{"formula": "intermetallic Ni6CuAl5", "sg": "C2/m", "case": "Rh-for-Ni substitution (next to 7 Al, 1 Cu and 6 Ni), 1/12 substitution", "xc": "HSE06", "N(E) within ~0.4 eV of EF [states/eV per atom]": 0.368}
{"formula": "NbCo3Al2", "sg": "P4/mmm", "case": "(101) surface, 10.6 Å film", "xc": "r2SCAN", "surface energy σ [J/m2]": 2.93}
{"formula": "AgGaGeSe4", "sg": "I-4", "xc": "r2SCAN", "lattice parameter a [Å]": 5.833, "unit-cell edge length c [Å]": 10.49}
{"formula": "Ge1 Si4 Sn1", "sg": "I-4m2", "case": "Sb-for-Sn substitution, 1/5 substitution", "xc": "LDA", "theoretical largest eigenvalue gap in the neighborhood of the Fermi level [eV]": 0.290, "theoretical electronic gap between occupied and empty levels [eV]": 0.000}
{"formula": "intermetallic MoCr8", "sg": "I4/mmm", "case": "(101) facet, film thickness 5.4 Å", "xc": "LDA", "N(E) within ~0.2 eV of EF [states/eV per atom]": 1.417}
{"formula": "ordered BaGaSn0.5Ge0.5Sb3", "sg": "Pm", "xc": "GAM", "volume [Å³ per atom]": 37.2}
{"formula": "barium iridium copper oxide Ba2IrCuO6", "sg": "Fm-3m", "case": "Ag-for-Cu substitution, 1/4 substitution", "xc": "PBEsol", "remark": "doubtful", "ΔE_sub [eV]": 1.36}
{"formula": "intermetallic Nb13W3", "sg": "Amm2", "case": "neutral Nb-site vacancy (site 3 of 7), in the niobium-rich limit, using a cell of 32 atoms", "xc": "PBEsol", "E_f [eV]": 3.40}
{"formula": "4Hc-TaSe2", "sg": "P63mc", "case": "Ag substituting for Ta (site 1 of 2), 1 in 12", "xc": "rVV10", "N(E) within ~0.4 eV of EF [states/eV per atom]": 0.691}
{"formula": "strontium palladium antimonide SrPdSb", "sg": "P63/mmc", "case": "Bi-for-Sb substitution, 1/8 substitution", "xc": "LDA", "N(E) within ~0.4 eV of EF [states/eV per atom]": 0.691}
{"formula": "intermetallic TaNb2MoCo12", "sg": "I4mm", "xc": "PBEsol", "N(E) within ~0.4 eV of EF [states/eV per atom]": 0.986}
{"formula": "intermetallic LaIn6", "sg": "P4/nbm", "case": "(100) facet, film thickness 9.8 Å", "xc": "PBEsol", "remark": "doubtful", "N(E) within ~0.2 eV of EF [states/eV per atom]": 0.555}
{"formula": "intermetallic Nb2W6Mo3", "sg": "C2/m", "xc": "PET-OMAD-S (machine-learned potential)", "G_VRH [GPa]": 95.93, "VRH Young's modulus [GPa]": 255.8, "Poisson's ratio (Voigt–Reuss–Hill average)": 0.333, "vL (polycrystal) [km s⁻¹]": 5.062, "isotropic aggregate VS [km s⁻¹]": 2.531, "ΘD (elastic) [K]": 336.2}
{"formula": "lanthanum platinum phosphide La3Pt3P2", "case": "(001) film, ≈8-Å-thick layer with the outermost Pt substituted by Au, indices in the ordered crystal's lattice basis", "xc": "optB86b-vdW", "N(E) within ~0.2 eV of EF [states/eV per atom]": 0.618}
{"formula": "gallium aluminum sulfide GaAlS3", "sg": "Cmc21", "xc": "rVV10", "ΔHf [eV per atom]": -0.99}
{"formula": "cesium calcium selenide Cs2CaSe2", "sg": "C2/c", "case": "neutral Cs-site vacancy, 30-atom supercell", "xc": "HSE12s", "remark": "doubtful", "total magnetization of the cell [μ_B]": 0.500, "maximum spin magnetic moment on a single atom [μ_B]": 0.191}
{"formula": "Cd1 Cu2 Ge1 S3 Te1", "sg": "Cm", "case": "(010) facet, film thickness 15.8 Å", "xc": "WC", "EA [eV]": 4.60}
{"formula": "Ti2Ir3Sn2", "sg": "R3m", "xc": "optB88-vdW", "N(E) within ~0.2 eV of EF [states/eV per atom]": 1.074}
{"formula": "ordered Hg0.5Zn0.5Se", "sg": "I-42d", "case": "(110) facet, film thickness 8.3 Å", "xc": "N12-SX", "theoretical E_gap [eV]": 1.94}
{"formula": "Mn1 S2 Se2 Y2", "sg": "Imma", "xc": "PET-OMat-S (machine-learned potential)", "isotropic aggregate VS [km s⁻¹]": 2.323, "ΘD (elastic) [K]": 261.8}
{"formula": "intermetallic YTi2Co2", "sg": "I4/mmm", "xc": "PBEsol", "remark": "without LO-TO splitting", "highest-frequency Γ mode without LO–TO splitting [cm-1]": 291}
{"formula": "intermetallic CoNi4Ag3", "sg": "Cmmm", "xc": "PET-OMat-S (machine-learned potential)", "B0 [GPa]": 143}
{"formula": "SiN2", "sg": "Pa-3", "case": "Co substituting for Si, 1 in 16", "xc": "r2SCAN+rVV10", "theoretical largest eigenvalue gap in the neighborhood of the Fermi level [eV]": 2.621, "theoretical electronic gap between occupied and empty levels [eV]": 0.583}
{"formula": "ordered MoSe1.25Te0.75", "sg": "Pm", "case": "neutral Te-site vacancy (site 2 of 3), 24-atom cell, μi = μi(pure element)", "xc": "vdW-DF2", "remark": "doubtful: it includes the strain energy of another functional's geometry", "E_f [eV]": 0.95}